crystal	symmetry	system	method	remark	result
Cu2Al3	P-3m1	free-standing 0.43 nm diameter [0001] nanowire, 5 atoms per repeat, as Al3Cu2, 300 K, current along the wire	PBEsol on rescaled r2SCAN geometries	not checked against measurements	ballistic conductance 1.98 G₀; ballistic conductance per unit cross-sectional area 1.05 ×10¹⁵ S/m²; ballistic conductance per area normalized to the bulk value 1.84; fraction of bulk conductivity at the same constant scattering time 1.04
inverse spinel Zn₂SnO₄	P4₁22, No. 91	interstitial molybdenum atom	HSE	a lower state may be missing; the guest may have taken a host atom's site; this method missed its lab check on levels	photoluminescence linewidth at 300 K for recombination of a valence-band hole with the defect in charge state +3 0.67 eV
a-C:H network whose H atomic fraction is 36% (represented by C₉₆H₅₄)	-	reaction C=C + NH3 → C(NH2)-CH of one molecule with one C=C bond, lowest of all such bonds tested	rev-vdW-DF2 on r2SCAN+rVV10 geometries	barely checked against measurements; the glass is a bond-switching model; probably about 0.2 eV too low, to judge by coupled cluster on molecules	E(TS) − E(free molecule) − E(empty glass) 1.61 eV
a 4-atom Pd cluster on Rh(111)	-	lowest form found, unreacted with the surface	RPBE	the same calculation in r2SCAN+rVV10 missed its lab check; a larger cell may hold a lower, longer shape	binding energy per atom relative to isolated adatoms (positive = bound) 0.22 eV; ΔE for detaching one adatom to infinite separation on the surface 0.35 eV; average binding energy per atom of the supported cluster, free-atom reference (positive = bound) 2.91 eV; energy cost of dividing into two surface-bound clusters with 2 and 2 atoms 0.50 eV
gaseous FeI2(CO)3	-	name: tricarbonyldiiodoiron	binary-encounter-Bethe (BEB) theory on Hartree-Fock orbitals with an ωB97M-V threshold	not checked against measurements; a ground state's spin is unsure	10 eV total electron ionisation (EI) cross-section 0.163 Å²; 12 eV total electron ionisation (EI) cross-section 2.01 Å²; 15 eV total electron ionisation (EI) cross-section 4.92 Å²
cleavage of the Zr–O bond by H₃PO₄ in water for the Zr(OH)₃-OZr(OH)₃ cluster model of ZrO₂	-	etchant at 1 mol/L, no additional explicit waters, path with prior binding of the new group to the metal	r2SCAN-D4/SMD//B3LYP-D4	this method missed its lab check; includes the metal's uptake of water; the metal may hold too few waters; forms with a further bridge, which can be much lower, were left out	free energy of intermediate INT4 relative to the separated reactants, unbroken bond and a new non-water ligand bound to the metal, 25 °C -74.3 kJ mol⁻¹; relative Gibbs energy of transition state 5 (Zr–O scission, 25 °C, separated reactants = 0) -38.7 kJ mol⁻¹; Gibbs free energy change from the separated reactants to the product complex at 25 °C -44.5 kJ mol⁻¹
isolated Co adatom on clean β-Si₃N₄(0001)	-	-	GGA-PBEsol	the same calculation in r2SCAN+rVV10 missed its lab check on barriers; the adatom is metastable, as it's lower once it enters or rearranges the surface; the surface is metastable, as it has a lower form	hopping barrier along the easiest diffusion direction 1.710 eV
single Nb atom on suspended single-layer 1H-MoSe₂ with one V_Se in the top face	-	-	RPBE on r2SCAN+rVV10 geometries	not checked against measurements; from below, a trap on the path costs more to leave; the highest hop lies on one face, not in the crossing; assumes that the spin changes freely	penetration barrier from above, relative to the landing site 3.64 eV; activation energy for passing through the sheet from below, starting from the landing site 0.61 eV
amorphous oxide with a metal composition of In:Ga:Zn = 3:1:1	-	In atom (bonded to 5 O and 1 H; to 6 O without the defect; 1.97 Å from the defect) at an O vacancy with one H 3.6 Å away (charge -1; as H on metal; the missing O was bonded to 3 In; the metals nearest to the vacant site are Ga at 1.7 Å, In at 1.7 Å, In at 2.3 Å, In at 3.1 Å and In at 3.1 Å)	LAK on r2SCAN geometries	such values missed their lab check, which had only other elements; a learned potential made the glass; it may ionize in a larger cell; metals trap two of the electrons, and in HSE06 such forms are almost never as stable as charge +1	¹¹⁵In quadrupole coupling C_Q (eQV_zz/h) -262 MHz
hydroxylated hexagonal La₂O₃(0001) surface at a coverage of 10.0 OH nm⁻²	-	C atom (in C6H18N3Zr; bonded to 3 H and N; one of 6 alike) of the adsorbed product of the step O-H* + Zr(NMe2)4 → O-Zr(NMe2)3* + HNMe2, at a coverage of 0.83/nm²	HSE06 ΔSCF on r2SCAN+rVV10 geometries	not checked against measurements; one of several forms of this termination; the surface is metastable, as it has a lower form; the product may have lower forms; a little less sure, as it converged slowly	C 1s BE shift relative to the average over 8 C atoms with 3 H and one N neighbor in free Zr(NMe2)4 molecules -1.93 eV
α-quartz SiO2	P3221	Al on Si's site next to interstitial H, net spin 1 μB at charge -1 and 0 μB at charge -2	HSE06 + one-dimensional multiphonon theory	one charge is never the lowest (negative U); the pair isn't bound at some charges; one vibration describes it poorly; the repulsion is overstated; depends on where the coupling is taken; such values missed their lab check badly, and real capture can be far faster	σ_n (direct multiphonon, 300 K, q = -1) 2.5e-19 cm²; σ_n (direct multiphonon, 150 K, q = -1) 2.8e-21 cm²; σ_n (direct multiphonon, 450 K, q = -1) 2.5e-18 cm²; electron capture coefficient C_n at 300 K by direct multiphonon capture, initial charge state -1 4.2e-12 cm³/s; E_a of the electron capture cross section around 300 K, defect initially in charge state -1 0.16 eV
OH-terminated 4H-SiC(0001) (one OH per surface Si atom)	-	band of the Si-O stretch of OH bonded to Si (the higher in wavenumber of 2 such; one mode per cell), supercell cross-section 1.0 nm²	GGA-PBEsol	not checked against measurements; an idealized termination	out-of-plane IR intensity per cell 330 km/mol
CH₃CH₂OH* → CH₃CH₂O* + H* on Ru(0001) precovered with 2.0 CH₂CHCHCH₂/nm²	-	cell cross-section 1.02 nm^2	harmonic transition-state theory on optB88-vdW//rev-vdW-DF2	the same calculation in rev-vdW-DF2 missed its lab check on clean surfaces' barriers	log10 of the forward rate constant in s⁻¹ at 200 °C 8.8; log10 of the forward rate constant in s⁻¹ at 300 °C 9.5; log10 of the forward rate constant in s⁻¹ at 400 °C 10.0; log10 of the reverse reaction rate per site in s⁻¹ at unit coverages and 300 °C 3.0
Cl-terminated Si₀.₅Ge₀.₅(100)-(2×1) with one Cl per dimer atom	-	etch step (*Si)2GeCl2 → the surface without it + GeCl2(g) (GeCl2 leaving; once the site has reacted with 1 HCl), at the Ge that starts bonded to Cl at 2.17, Cl at 2.19, Si at 2.41 and Si at 2.43 Å, whose 2.43 Å bond breaks, whose 2.41 Å bond breaks, 1.22 nm² cell	HSE06-D3(BJ)//r2SCAN+rVV10	includes the strain of a crowded layer; its k-points omit Γ, so the gap may be too wide; one random arrangement of the alloy	calculated initial thin-slab band gap including surface states 1.89 eV; highest occupied level of the slab relative to the vacuum level before reaction -6.60 eV; position of the slab's lowest empty level prior to reaction, with the vacuum level set to zero -4.71 eV; calculated thin-slab E_gap incl. surface states after reaction and desorption of any volatile product 0.98 eV; highest occupied energy level of the slab relative to vacuum after the reaction step and removal of any gaseous product -6.52 eV; E_LUMO of the reacted slab (E_vac = 0, any gas product removed) -5.54 eV
InGaZnO₄	P2/m, No. 10	tin substitutional on gallium complexed with a vacant indium site, ordered-cation cell, In site, coordination number 6 (O), d_avg = 2.19 Å, M = 2 μB (q = +2), M = 1 μB (q = +1)	HSE	the same atoms are lower as another defect; such energies were too low in their lab check	vertical emission energy for radiative electron capture at charge state +2 1.21 eV; vertical optical transition energy for hole ionization at q = +2 1.81 eV
AlN	-	scandium substitutional on aluminum complexed with an yttrium substitutional on aluminum, charge -1, spin 1/2, about C1 symmetry, nucleus: Al with 4 N at 1.85 to 1.90 Å, 5.4 Å from the atom with the most spin	PBEsol on HSE06 geometries	-	²⁷Al nuclear quadrupole coupling constant (NQCC) -2.54 MHz; spin-up minus spin-down electron count in the atom's Voronoi cell 0.005 electrons